{"formula": "amorphous In-Ga-Zn oxide (In:Ga:Zn = 3:2:1)", "case": "Ga atom (bonded to 4 O; 2.91 Å from the defect) at an O vacancy holding two H (charge 0; as two H on metals; the missing O was bonded to 2 In and 1 Ga; nearest metals Ga at 2.0 Å, In at 2.0 Å, In at 2.2 Å, Ga at 3.2 Å and Ga at 3.4 Å)", "xc": "r2SCAN", "remark": "not checked against measurements; a learned potential made the glass; with the core hole its sign may differ", "Ga 1s binding energy shift in the initial-state approximation, relative to the Ga mean in the pristine film [eV]": -0.30, "change in the atom's initial-state Ga 1s binding energy on introducing the defect [eV]": -0.20}
{"formula": "a-Ga-Zn-O (cation ratio Ga:Zn = 2:1)", "case": "Ga atom (bonded to 4 O; 2.33 Å from the defect) at interstitial H (charge +1; as a hydroxyl; nearest metals Ga at 2.3 Å, Ga at 2.4 Å, Ga at 2.6 Å, Zn at 2.6 Å and Zn at 3.0 Å)", "xc": "r2SCAN", "remark": "not checked against measurements; a learned potential made the glass; without the cell's charged background, about 0.2 eV higher per unit of positive charge; with the core hole its sign may differ", "Ga 1s binding energy shift in the initial-state approximation, relative to the Ga mean in the pristine film [eV]": 0.24, "change in the atom's initial-state Ga 1s binding energy on introducing the defect [eV]": 0.08}
{"formula": "amorphous In-Ga-Zn oxide (In:Ga:Zn = 3:1:2)", "case": "Ga atom (bonded to 4 O; 3.39 Å from the defect) at an O vacancy holding two H (charge 0; as two H on metals; the missing O was bonded to 4 In; nearest metals In at 2.1 Å, In at 2.2 Å, In at 2.5 Å, In at 2.5 Å and Ga at 3.6 Å)", "xc": "r2SCAN", "remark": "not checked against measurements; a learned potential made the glass; with the core hole its sign may differ", "Ga 1s binding energy shift in the initial-state approximation, relative to the Ga mean in the pristine film [eV]": -0.05, "change in the atom's initial-state Ga 1s binding energy on introducing the defect [eV]": 0.15}
{"formula": "amorphous In-Ga-Zn oxide (In:Ga:Zn = 2:3:1)", "case": "Ga atom (with a share of the trapped electrons; neighbours O at 1.85, 1.85 and 1.94 Å; nearest metal In at 2.70 Å; 1.68 Å from the defect) at an O vacancy with one H 2.5 Å away (charge -1; as H on metal; the missing O was bonded to 2 In, 1 Ga and 1 Zn; the metals nearest to the vacant site are In at 1.6 Å, Ga at 1.7 Å, Zn at 2.3 Å, In at 2.6 Å and In at 3.5 Å)", "xc": "r2SCAN", "remark": "not checked against measurements; a learned potential made the glass; metals trap two of the electrons, and in HSE06 such forms are almost never as stable as charge +1; without the cell's charged background, about 0.2 eV higher per unit of positive charge; with the core hole its sign may differ", "Ga 1s binding energy shift in the initial-state approximation, relative to the Ga mean in the pristine film [eV]": -0.24, "change in the atom's initial-state Ga 1s binding energy on introducing the defect [eV]": -0.07}
{"formula": "amorphous In-Ga oxide (In:Ga = 1:5)", "case": "Ga atom (bonded to 5 O; to 4 O without the defect; 3.80 Å from the defect) at an O vacancy holding one H (charge +1; as H on metal; the missing O was bonded to 3 Ga; nearest metals Ga at 1.8 Å, Ga at 2.0 Å, Ga at 2.1 Å, Ga at 3.1 Å and Ga at 3.6 Å)", "xc": "r2SCAN", "remark": "not checked against measurements; a learned potential made the glass; without the cell's charged background, about 0.2 eV higher per unit of positive charge; with the core hole its sign may differ", "Ga 1s binding energy shift in the initial-state approximation, relative to the Ga mean in the pristine film [eV]": -0.40, "change in the atom's initial-state Ga 1s binding energy on introducing the defect [eV]": -0.15}
{"formula": "a-Ga-Zn-O (cation ratio Ga:Zn = 1:5)", "case": "Ga atom (bonded to 4 O; 2.95 Å from the defect) at interstitial H (charge -1; as H on metal; nearest metals Zn at 1.6 Å, Zn at 1.7 Å, Zn at 2.5 Å, Zn at 3.0 Å and Ga at 3.0 Å)", "xc": "r2SCAN", "remark": "not checked against measurements; a learned potential made the glass; usually not the lowest form at this charge; includes a lasting rearrangement of the glass; without the cell's charged background, about 0.2 eV higher per unit of positive charge; with the core hole its sign may differ", "Ga 1s binding energy shift in the initial-state approximation, relative to the Ga mean in the pristine film [eV]": -0.72, "change in the atom's initial-state Ga 1s binding energy on introducing the defect [eV]": -0.68}
{"formula": "a-Ga2O3", "case": "Ga atom (bonded to 5 O; to 4 O without the defect; 3.72 Å from the defect) at interstitial H (charge -1; as H on metal; nearest metals Ga at 1.5 Å, Ga at 2.6 Å, Ga at 3.4 Å, Ga at 3.4 Å and Ga at 3.5 Å)", "xc": "r2SCAN", "remark": "not checked against measurements; a learned potential made the glass; usually not the lowest form at this charge; without the cell's charged background, about 0.2 eV higher per unit of positive charge; with the core hole its sign may differ", "Ga 1s binding energy shift in the initial-state approximation, relative to the Ga mean in the pristine film [eV]": -0.11, "change in the atom's initial-state Ga 1s binding energy on introducing the defect [eV]": -0.15}
{"formula": "a-InGaZnO4", "case": "Ga atom (bonded to 5 O; 3.53 Å from the defect) at an O vacancy with one H 4.1 Å away (charge -1; as H on metal; the missing O was bonded to 2 Ga and 1 Zn; the metals nearest to the vacant site are In at 2.0 Å, In at 2.1 Å, In at 2.4 Å, Ga at 2.8 Å and Ga at 3.5 Å)", "xc": "r2SCAN", "remark": "not checked against measurements; a learned potential made the glass; it may ionize in a larger cell; metals trap two of the electrons, and in HSE06 such forms are almost never as stable as charge +1; without the cell's charged background, about 0.2 eV higher per unit of positive charge; with the core hole its sign may differ", "Ga 1s binding energy shift in the initial-state approximation, relative to the Ga mean in the pristine film [eV]": 0.28, "change in the atom's initial-state Ga 1s binding energy on introducing the defect [eV]": 0.08}
{"formula": "amorphous In-Ga-Zn oxide (In:Ga:Zn = 1:2:1)", "case": "Ga atom (neighbours O at 1.82, 1.82, 1.85 and 1.86 Å; nearest metal Zn at 2.89 Å), defect-free, quenched sample 8", "xc": "r2SCAN", "remark": "not checked against measurements; a learned potential made the glass", "Ga 1s binding energy shift in the initial-state approximation, relative to the Ga mean in the pristine film [eV]": -0.30}
{"formula": "a-In-Ga-O (cation ratio In:Ga = 1:2)", "case": "Ga atom (bonded to 5 O; 3.18 Å from the defect) at interstitial H (charge -1; as H on metal; nearest metals Ga at 1.6 Å, Ga at 2.0 Å, Ga at 2.9 Å, Ga at 3.0 Å and In at 3.1 Å)", "xc": "r2SCAN", "remark": "not checked against measurements; a learned potential made the glass; usually not the lowest form at this charge; without the cell's charged background, about 0.2 eV higher per unit of positive charge; with the core hole its sign may differ", "Ga 1s binding energy shift in the initial-state approximation, relative to the Ga mean in the pristine film [eV]": 0.10, "change in the atom's initial-state Ga 1s binding energy on introducing the defect [eV]": -0.33}
{"formula": "a-In-Ga-O (cation ratio In:Ga = 2:1)", "case": "Ga atom (bonded to 5 O; to 4 O without the defect; 3.45 Å from the defect) at interstitial H (charge -1; as H on metal; nearest metals Ga at 1.6 Å, In at 2.1 Å, In at 2.6 Å, In at 3.2 Å and In at 3.5 Å)", "xc": "r2SCAN", "remark": "not checked against measurements; a learned potential made the glass; usually not the lowest form at this charge; without the cell's charged background, about 0.2 eV higher per unit of positive charge; with the core hole its sign may differ", "Ga 1s binding energy shift in the initial-state approximation, relative to the Ga mean in the pristine film [eV]": -0.37, "change in the atom's initial-state Ga 1s binding energy on introducing the defect [eV]": -0.19}
{"formula": "a-Ga-Zn-O (cation ratio Ga:Zn = 1:1)", "case": "Ga atom (bonded to 4 O; 2.98 Å from the defect) at an O vacancy (charge +2; the missing O was bonded to 2 Ga and 1 Zn; nearest metals Ga at 3.0 Å, Zn at 3.0 Å, Ga at 3.0 Å, Ga at 3.0 Å and Ga at 3.7 Å)", "xc": "r2SCAN", "remark": "not checked against measurements; a learned potential made the glass; includes a lasting rearrangement of the glass; without the cell's charged background, about 0.2 eV higher per unit of positive charge; with the core hole its sign may differ", "Ga 1s binding energy shift in the initial-state approximation, relative to the Ga mean in the pristine film [eV]": 0.32, "change in the atom's initial-state Ga 1s binding energy on introducing the defect [eV]": -0.10}
{"formula": "a-Ga-Zn-O (cation ratio Ga:Zn = 1:2)", "case": "Ga atom (neighbours O at 1.82, 1.86 and 1.90 Å; H at 1.58 Å; nearest metal Ga at 2.96 Å; 1.58 Å from the defect) at an O vacancy holding one H (charge +1; as H on metal; the missing O was bonded to 1 Ga and 2 Zn; nearest metals Ga at 1.7 Å, Zn at 2.0 Å, Zn at 2.1 Å, Ga at 3.0 Å and Zn at 3.4 Å)", "xc": "r2SCAN", "remark": "not checked against measurements; a learned potential made the glass; without the cell's charged background, about 0.2 eV higher per unit of positive charge; with the core hole its sign may differ", "Ga 1s binding energy shift in the initial-state approximation, relative to the Ga mean in the pristine film [eV]": 0.62, "change in the atom's initial-state Ga 1s binding energy on introducing the defect [eV]": 0.71}
{"formula": "In-Ga-Zn oxide (amorphous, 5:1:6 metal atomic ratio)", "case": "Ga atom (bonded to 5 O; 3.58 Å from the defect) at an O vacancy with one H 2.5 Å away (charge -1; as H on metal; the missing O was bonded to 3 In; the metals nearest to the vacant site are In at 1.9 Å, In at 2.2 Å, In at 2.4 Å, In at 2.5 Å and Ga at 3.6 Å)", "xc": "r2SCAN", "remark": "not checked against measurements; a learned potential made the glass; it may ionize in a larger cell; metals trap two of the electrons, and in HSE06 such forms are almost never as stable as charge +1; includes a lasting rearrangement of the glass; without the cell's charged background, about 0.2 eV higher per unit of positive charge; with the core hole its sign may differ", "Ga 1s binding energy shift in the initial-state approximation, relative to the Ga mean in the pristine film [eV]": 0.38, "change in the atom's initial-state Ga 1s binding energy on introducing the defect [eV]": 0.26}
{"formula": "amorphous In-Ga-Zn oxide (In:Ga:Zn = 1:1:2)", "case": "Ga atom (bonded to 4 O; 2.27 Å from the defect) at interstitial H (charge -1; as a hydroxyl; nearest metals Ga at 2.3 Å, Zn at 2.4 Å, In at 3.0 Å, Ga at 3.1 Å and In at 3.1 Å)", "xc": "r2SCAN", "remark": "not checked against measurements; a learned potential made the glass; it may ionize in a larger cell; metals trap two of the electrons, and in HSE06 such forms are almost never as stable as charge +1; without the cell's charged background, about 0.2 eV higher per unit of positive charge; with the core hole its sign may differ", "Ga 1s binding energy shift in the initial-state approximation, relative to the Ga mean in the pristine film [eV]": 0.10, "change in the atom's initial-state Ga 1s binding energy on introducing the defect [eV]": 0.15}
{"formula": "amorphous In-Ga-Zn oxide (In:Ga:Zn = 4:1:1)", "case": "Ga atom (bonded to 4 O; 2.72 Å from the defect) at interstitial H (charge +1; as a hydroxyl; nearest metals Ga at 2.7 Å, Ga at 2.7 Å, In at 2.8 Å, In at 2.8 Å and In at 3.0 Å)", "xc": "r2SCAN", "remark": "not checked against measurements; a learned potential made the glass; without the cell's charged background, about 0.2 eV higher per unit of positive charge; with the core hole its sign may differ", "Ga 1s binding energy shift in the initial-state approximation, relative to the Ga mean in the pristine film [eV]": 0.23, "change in the atom's initial-state Ga 1s binding energy on introducing the defect [eV]": 0.20}
{"formula": "a-Ga-Zn-O (cation ratio Ga:Zn = 5:1)", "case": "Ga atom (bonded to 5 O; 3.17 Å from the defect) at interstitial H (charge -1; as a hydroxyl; nearest metals Ga at 2.3 Å, Ga at 2.6 Å, Ga at 2.7 Å, Zn at 3.0 Å and Ga at 3.2 Å)", "xc": "r2SCAN", "remark": "not checked against measurements; a learned potential made the glass; metals trap two of the electrons; includes a lasting rearrangement of the glass; without the cell's charged background, about 0.2 eV higher per unit of positive charge; with the core hole its sign may differ", "Ga 1s binding energy shift in the initial-state approximation, relative to the Ga mean in the pristine film [eV]": -0.23, "change in the atom's initial-state Ga 1s binding energy on introducing the defect [eV]": -0.21}
{"formula": "amorphous In-Ga oxide (In:Ga = 1:1)", "case": "Ga atom (bonded to 4 O; 2.70 Å from the defect) at an O vacancy (charge +2; the missing O was bonded to 3 In and 1 Ga; nearest metals In at 2.4 Å, In at 2.5 Å, Ga at 2.7 Å, In at 2.7 Å and Ga at 3.2 Å)", "xc": "r2SCAN", "remark": "not checked against measurements; a learned potential made the glass; the structure isn't a minimum in HSE06; without the cell's charged background, about 0.2 eV higher per unit of positive charge; with the core hole its sign may differ", "Ga 1s binding energy shift in the initial-state approximation, relative to the Ga mean in the pristine film [eV]": 0.11, "change in the atom's initial-state Ga 1s binding energy on introducing the defect [eV]": 0.09}